Computed values

* polar orthorhombic (Pca21) ZrO₂ with Zn on 6.25% of the cation sites and compensating vacancies on 3.12% of the O sites, stress-free, one quasi-random Zr30Zn2O62 cell, uniform polarization reversal with the polar and spacer layers swapping roles: r²SCAN (remark: not checked against measurements) energy barrier for polarization reversal 24.9 meV per formula unit, reaction energy of polarization switching, E_final − E_initial, without dopant rearrangement 21.7 meV per formula unit, P_sp (half the switching charge along c) 40.2 μC/cm²
* polar orthorhombic (Pca21) HfO2 with Y on 3.12% of the cation sites and F on 1.56% of the anion sites, stress-free, one quasi-random Hf31YO63F cell, lowest unconstrained path found for polarization reversal in 32 formula units: r2SCAN+rVV10 (remark: not checked against measurements) energy barrier for polarization reversal 58.6 meV per formula unit
* polar orthorhombic (Pca21) ZrO₂ with Ba on 3.12% of the cation sites and compensating vacancies on 1.56% of the O sites, (111) film at +3% biaxial strain, one quasi-random Zr31BaO63 cell, uniform polarization reversal with the polar and spacer layers swapping roles: HSE06 on r2SCAN+rVV10 geometries (remark: not checked against measurements; the band's highest image may be no saddle) energy barrier for polarization reversal 22.2 meV per formula unit
* wurtzite Al₀.₇₅Sc₀.₂₅N containing 16.7 at.% yttrium relative to total cations, (0001) film at -2% biaxial strain, one quasi-random Al28Sc12Y8N48 cell, uniform polarization reversal through the layered hexagonal structure: HSE06 on r2SCAN+rVV10 geometries (remark: not checked against measurements) energy barrier for polarization reversal 355.3 meV per formula unit
* La,Nb-codoped polar orthorhombic HfO₂ (Pca2₁) with 6.25% La and 6.25% Nb on the cation sites, stress-free, one quasi-random Hf28La2Nb2O64 cell, uniform polarization reversal through the tetragonal structure: HSE06 on r2SCAN+rVV10 geometries (remark: not checked against measurements; the tetragonal structure is distorted) energy barrier for polarization reversal 46.8 meV per formula unit
* wurtzite ZnO containing 41.7 at.% beryllium relative to total cations, stress-free, one quasi-random Zn28Be20O48 cell, uniform polarization reversal through the layered hexagonal structure: r²SCAN (remark: not checked against measurements) energy barrier for polarization reversal 215.7 meV per formula unit, reaction energy of polarization switching, E_final − E_initial, without dopant rearrangement 1.0 meV per formula unit, P_sp (half the switching charge along c) 99.0 μC/cm²
* wurtzite Ga₀.₇₅Sc₀.₂₅N containing 12.5 at.% indium relative to total cations, stress-free, one quasi-random Ga30Sc12In6N48 cell, lowest unconstrained path found for polarization reversal in 48 formula units: r²SCAN (remark: not checked against measurements) energy barrier for polarization reversal 87.2 meV per formula unit
* polar orthorhombic (Pca21) Hf₀.₅Zr₀.₅O₂ with Y on 6.25% of the cation sites and compensating vacancies on 1.56% of the O sites, (001) film at +3% biaxial strain, one quasi-random Hf15Zr15Y2O63 cell, uniform polarization reversal with oxygen crossing the cation planes, through Pbcm: DFT-LDA (remark: not checked against measurements) energy barrier for polarization reversal 140.7 meV per formula unit, reaction energy of polarization switching, E_final − E_initial, without dopant rearrangement 4.3 meV per formula unit, P_sp (half the switching charge along c) 68.5 μC/cm²
* Ca/Hf co-substituted wurtzite AlN with cation-site fractions of 12.5% Ca and 12.5% Hf, stress-free, one quasi-random Al36Ca6Hf6N48 cell, lowest unconstrained path found for polarization reversal in 48 formula units: HSE06 on r2SCAN+rVV10 geometries (remark: not checked against measurements) energy barrier for polarization reversal 58.5 meV per formula unit
* wurtzite Al₀.₆₇Sc₀.₃₃N containing 16.7 at.% lanthanum relative to total cations, (0001) film at -1% biaxial strain, one quasi-random Al24Sc16La8N48 cell, lowest unconstrained path found for polarization reversal in 48 formula units: HSE06 on r2SCAN+rVV10 geometries (remark: not checked against measurements) energy barrier for polarization reversal 31.7 meV per formula unit
* wurtzite AlN with Zn on 16.7% of the cation sites and Ti on 16.7% of the cation sites, stress-free, one quasi-random Al32Zn8Ti8N48 cell, uniform polarization reversal through the layered hexagonal structure: DFT-LDA (remark: not checked against measurements) energy barrier for polarization reversal 119.3 meV per formula unit, reaction energy of polarization switching, E_final − E_initial, without dopant rearrangement -2.5 meV per formula unit, P_sp (half the switching charge along c) 129.8 μC/cm²
* polar orthorhombic (Pca21) ZrO2 with Y on 6.25% of the cation sites, compensating vacancies on 1.56% of the O sites and uncompensated vacancies on 1.56% of the O sites, stress-free, one quasi-random Zr30Y2O62 cell, uniform polarization reversal through the tetragonal structure: HSE06 on r2SCAN+rVV10 geometries (remark: not checked against measurements) energy barrier for polarization reversal 36.5 meV per formula unit
* Ti-substituted Pca2₁ ZrO₂, 6.25% of cation sites, (111) film at 0% biaxial strain, one quasi-random Zr30Ti2O64 cell, lowest unconstrained path found for polarization reversal in 32 formula units: GGA-PBEsol (remark: not checked against measurements) energy barrier for polarization reversal 31.6 meV per formula unit
* wurtzite AlN with Gd on 25% of the cation sites, stress-free, one quasi-random Al36Gd12N48 cell, uniform polarization reversal through the layered hexagonal structure: GGA-PBEsol (remark: not checked against measurements) energy barrier for polarization reversal 230.4 meV per formula unit, reaction energy of polarization switching, E_final − E_initial, without dopant rearrangement 11.0 meV per formula unit
* wurtzite polymorph of GaN, (0001) film at 0% biaxial strain, lowest unconstrained path found for polarization reversal in 48 formula units: HSE06 on r2SCAN+rVV10 geometries (remark: not checked against measurements) energy barrier for polarization reversal 119.5 meV per formula unit
* Lu,Ta-codoped polar orthorhombic Hf₀.₅Zr₀.₅O₂ (Pca2₁) with 3.12% Lu and 3.12% Ta on the cation sites, stress-free, one quasi-random Hf15Zr15LuTaO64 cell, uniform polarization reversal through the tetragonal structure: r²SCAN (remark: not checked against measurements) energy barrier for polarization reversal 58.7 meV per formula unit, reaction energy of polarization switching, E_final − E_initial, without dopant rearrangement -0.6 meV per formula unit, P_sp (half the switching charge along c) 51.7 μC/cm²
* Ti-substituted Pca2₁ Hf₀.₅Zr₀.₅O₂, 25% of cation sites, stress-free, one quasi-random Hf12Zr12Ti8O64 cell, uniform polarization reversal through the tetragonal structure: r2SCAN+rVV10 (remark: not checked against measurements; the tetragonal structure is no minimum here, so the path may pass by others) energy barrier for polarization reversal 38.5 meV per formula unit, reaction energy of polarization switching, E_final − E_initial, without dopant rearrangement -10.1 meV per formula unit, P_sp (half the switching charge along c) 45.4 μC/cm²
* Pca21-phase HfO₂ doped with 3.12% La and 3.12% Al (cation-site basis) and containing 1.56% compensating O vacancies (O-site basis), stress-free, one quasi-random Hf30LaAlO63 cell, uniform polarization reversal through the tetragonal structure: HSE06 on r2SCAN+rVV10 geometries (remark: not checked against measurements; the tetragonal structure is distorted) energy barrier for polarization reversal 44.7 meV per formula unit
* Pca21-phase HfO₂ doped with 6.25% La and 6.25% Gd (cation-site basis) and containing 3.12% compensating O vacancies (O-site basis), stress-free, one quasi-random Hf28La2Gd2O62 cell, uniform polarization reversal with oxygen crossing the cation planes, through Pbcm: r2SCAN+rVV10 (remark: not checked against measurements) energy barrier for polarization reversal 162.7 meV per formula unit, reaction energy of polarization switching, E_final − E_initial, without dopant rearrangement -0.7 meV per formula unit, P_sp (half the switching charge along c) 71.2 μC/cm²
* polar orthorhombic (Pca21) ZrO₂ with Sc on 6.25% of the cation sites and compensating vacancies on 1.56% of the O sites, (111) film at +3% biaxial strain, one quasi-random Zr30Sc2O63 cell, uniform polarization reversal through the tetragonal structure: HSE06 on r2SCAN+rVV10 geometries (remark: not checked against measurements; the polar phase is strongly distorted; probably an upper bound; the tetragonal structure is distorted) energy barrier for polarization reversal 17.4 meV per formula unit
* wurtzite GaN containing 8.33 at.% lutetium relative to total cations, (0001) film at -3% biaxial strain, one quasi-random Ga44Lu4N48 cell, lowest unconstrained path found for polarization reversal in 48 formula units: DFT-LDA (remark: not checked against measurements) energy barrier for polarization reversal 119.2 meV per formula unit
* wurtzite ZnO, (0001) film at +3% biaxial strain, uniform polarization reversal through the layered hexagonal structure: GGA-PBEsol (remark: not checked against measurements) energy barrier for polarization reversal 117.4 meV per formula unit
* HfO₂ in space group Pca2₁ (No. 29), (111) film at -3% biaxial strain, uniform polarization reversal with oxygen crossing the cation planes, through Pbcm: GGA-PBEsol (remark: not checked against measurements) energy barrier for polarization reversal 142.1 meV per formula unit, P_sp (half the switching charge along c) 65.4 μC/cm²
* wurtzite Al₀.₇₅Sc₀.₂₅N containing 25 at.% gallium relative to total cations, stress-free, one quasi-random Al24Sc12Ga12N48 cell, lowest unconstrained path found for polarization reversal in 48 formula units: HSE06 on r2SCAN+rVV10 geometries (remark: not checked against measurements) energy barrier for polarization reversal 79.5 meV per formula unit